With RPBE//r²SCAN+rVV10, we obtain for the etch step (*O)3SiCl + HF(g) + H2O(g) → (*O)2SiClF + *OH + H2O(g) (HF breaking the Si-O back bond, with H2O as the proton's relay) on α-cristobalite SiO2(101) with 4.9 Cl per nm² (1.63 nm² cell) (remark: r2SCAN+rVV10 missed its lab check on barriers) an energy barrier from the adsorbed reactants to the transition state of 1.30 eV and an ETS (relative to separated reactants) of 1.20 eV.